trigonal Te (space group P3121), -2.25% uniaxial strain along [11-20]
functional: GGA-PBEsol
lowest optical phonon at the zone centre (negative if imaginary): 77.20 cm⁻¹